Simulation summary

* monoclinic Y6AgIn3 intermetallic (P2_1/m): r2SCAN Curie–Weiss temperature 180 K
* tetragonal YPd2Ga2 intermetallic (I4/mmm): r2SCAN avg. Bader charge (Y) 1.81 e, avg. Bader charge (Pd) -1.17 e, avg. Bader charge (Ga) 0.26 e
* Rb2CoS2 (Ibam): HSE06 calculated band gap Eg 3.74 eV
* orthorhombic TaMoB3 (tantalum molybdenum boride) (Cmcm): r2SCAN K0 317 GPa
* SrCuScTe2S (Cmcm): r2SCAN atomic volume 24.9 A^3/atom
* monoclinic ordered Sc0.25Ga0.75N (Cm): r2SCAN me*[010] 0.21 m0, electron effective mass perpendicular to the ab plane 0.22 m0, me* along a 0.26 m0
* hexagonal Ti4SnC3 (titanium tin carbide) (P6_3/mmc): r2SCAN absorptive part of the interband relative permittivity at 3 eV 17, absorptive part of the interband relative permittivity at 5 eV 10
* hexagonal NbPtZn intermetallic (P6_3/mmc): r2SCAN DOS(EF) 0.38 per eV per atom
* monoclinic ordered Ba3AsI1.5Cl0.5 (C2/m): r²SCAN+rVV10 closest Ba–As contact distance 3.21 angstrom, closest Ba–Cl contact distance 3.28 angstrom, closest Ba–I contact distance 3.53 angstrom
* NiInIO6 (P42nm): r2SCAN closest I–O contact distance 1.89 angstrom, closest Ni–O contact distance 2.06 angstrom, closest In–O contact distance 2.12 angstrom
* tetragonal TaPd5Cu2 intermetallic (I4/mmm): r2SCAN spectral width of the hyperbolic regime 0.00 eV, mean interband ε″ (800–2500 nm) 35
* monoclinic KCeBr4 (potassium cerium bromide) (C2/m): r²SCAN+rVV10 VB effective density of states at 300 K 2.9e+21 cm⁻³, valence-band separation Ev1 − Ev2 within the VBM spin channel 1.84 eV, splitting between the highest spin-up and highest spin-down valence states 1.82 eV
* orthorhombic Ce2AcNpO8 (cerium actinium neptunium oxide) (Pmmm): HSE06 calculated direct gap Eg^dir 2.85 eV
* tetragonal AlZrSbO6 (P4_2nm): r2SCAN calculated direct gap Eg,dir with spin-orbit coupling included 3.26 eV
* rhombohedral HfPd12Cu6 intermetallic (R-3): r2SCAN Fermi-level DOS projected onto Hf 5d orbitals (per eV per Hf atom) 0.28, Fermi-level DOS projected onto Pd 4d orbitals (per eV per Pd atom) 0.42, Fermi-level DOS projected onto Cu 3d orbitals (per eV per Cu atom) 0.13
* cubic Cs2TlAlF6 (cesium thallium aluminum fluoride) (Fm-3m): r2SCAN closest Al–F contact distance 1.82 angstrom, closest Tl–F contact distance 2.70 angstrom, closest Cs–F contact distance 3.23 angstrom